| Crystal | Symmetry | Case | Theory | E_f [eV/atom] |
|---|---|---|---|---|
| SbVC₂ | R3m | - | PBE+D3(BJ) | 0.78 |
| tantalum ditelluride | P6₃mc | 2D form, 1L nanosheet | PBE+D3(BJ) | -0.16 |